{"formula": "Fe-doped polar orthorhombic HfO₂ (Pca2₁) with Fe on 18.8% of cation sites and charge-compensating vacancies on 4.69% of O sites", "case": "stress-free cell, one SQS of composition Hf₂₆Fe₆O₆₁, uniform +P to -P reversal, polar ↔ spacer layers", "xc": "DFT (LDA)", "remark": "the same calculation in r2SCAN+rVV10 missed its lab check; an electronic state is unsure; real films switch at far lower fields", "Ec,int from the path's maximum slope, forward direction [MV/cm]": 8.9, "Ec,int from the path's maximum slope, backward direction [MV/cm]": 5.9}
{"formula": "wurtzite AlN with Gd on 8.33% of the cation sites", "case": "(0001) film at +3% biaxial strain, one quasi-random Al44Gd4N48 cell, uniform polarization reversal through the layered hexagonal structure", "xc": "DFT (r2SCAN)", "remark": "the same calculation in r2SCAN+rVV10 missed its lab check; real films switch at far lower fields", "Ec,int from the path's maximum slope, forward direction [MV/cm]": 24.1, "Ec,int from the path's maximum slope, backward direction [MV/cm]": 23.8}
{"formula": "AlN (wurtzite), B content 8.33% of cation sites", "case": "-2% biaxially strained (0001) film, disorder represented by a single Al₄₄B₄N₄₈ SQS, concerted polarization flip through the flat-layered hexagonal structure", "xc": "DFT (LDA)", "remark": "the same calculation in r2SCAN+rVV10 missed its lab check; real films switch at far lower fields", "Ec,int from the path's maximum slope, forward direction [MV/cm]": 45.0, "Ec,int from the path's maximum slope, backward direction [MV/cm]": 45.3}
{"formula": "wurtzite GaN with Mg on 8.33% of the cation sites and Ti on 8.33% of the cation sites", "case": "stress-free, one quasi-random Ga40Mg4Ti4N48 cell, uniform polarization reversal through the layered hexagonal structure", "xc": "r2SCAN+rVV10", "remark": "this method missed its lab check; real films switch at far lower fields", "Ec,int from the path's maximum slope, forward direction [MV/cm]": 33.2, "Ec,int from the path's maximum slope, backward direction [MV/cm]": 32.0}